{"formula": "Ni₃La₂Ge", "sg": "P6̄m2, no. 187", "xc": "r2SCAN", "formation energy per atom [eV atom⁻¹]": -0.5}
{"formula": "Ba24W7MoO48", "sg": "Fm-3m", "xc": "HSE06", "formation energy per atom [eV atom⁻¹]": -2.6}
{"formula": "Bi₂AsS₂", "sg": "C2/m, no. 12", "xc": "vdW-DF3-opt2", "formation energy per atom [eV atom⁻¹]": -0.3}
{"formula": "GaSc₂Te", "sg": "Cmcm, no. 63", "xc": "r2SCAN", "formation energy per atom [eV atom⁻¹]": -1.0}
{"formula": "Zn₃Fe₅", "sg": "R3̄m, no. 166", "xc": "r2SCAN", "formation energy per atom [eV atom⁻¹]": 0.0}
{"formula": "Sc₅SeS₅", "sg": "C2/m, no. 12", "xc": "r2SCAN", "formation energy per atom [eV atom⁻¹]": -2.1}
{"formula": "CdTl₂GeSe₄", "sg": "I4̄2m, no. 121", "xc": "r2SCAN+rVV10", "formation energy per atom [eV atom⁻¹]": -0.5}
{"formula": "In₄CdP₄S", "sg": "R3m, no. 160", "xc": "HSE06", "formation energy per atom [eV atom⁻¹]": -0.4}